{"compound": "amorphous InGaZnO4 quenched at 270 K/ps", "system": "O atom (bonded to 2 In and 1 Ga; 3.87 Å from the defect) at an O vacancy holding one H (charge -1; as H on metal; the missing O was bonded to 2 In, 1 Ga and 1 Zn; nearest metals In at 1.9 Å, Ga at 1.9 Å, Zn at 2.0 Å, In at 2.7 Å and Ga at 3.6 Å)", "method": "HSE06 on r2SCAN geometries", "remark": "such values missed their lab check; a learned potential made the glass; it may ionize in a larger cell; metals trap two of the electrons, and in HSE06 such forms are almost never as stable as charge +1", "¹⁷O quadrupole coupling constant (C_Q) [MHz]": 4.16}
{"compound": "In-Ga-Zn oxide (amorphous, 4:2:3 metal atomic ratio)", "system": "O atom (bonded to 1 In, 1 Ga and 1 Zn at 1.83 to 2.11 Å), quenched, defect-free, sample ID 6", "method": "HSE06 on r2SCAN geometries", "remark": "such values missed their lab check; a learned potential made the glass; the sign means little, as η is near 1", "¹⁷O quadrupole coupling constant (C_Q) [MHz]": 4.80}
{"compound": "In-Ga-Zn oxide (amorphous, 1:3:6 metal atomic ratio)", "system": "O atom (neighbours Ga at 1.82 Å (which has 4 O), Ga at 1.87 Å (4 O), Zn at 2.01 Å (4 O); 2.41 Å from the defect) at interstitial H (charge -1; as H on metal; nearest metals Ga at 1.7 Å, Zn at 1.8 Å, Ga at 2.2 Å, Ga at 2.6 Å and In at 3.5 Å)", "method": "HSE06 on r2SCAN geometries", "remark": "such values missed their lab check; a learned potential made the glass; usually not the lowest form at this charge", "¹⁷O quadrupole coupling constant (C_Q) [MHz]": 5.39, "ηQ": 0.18}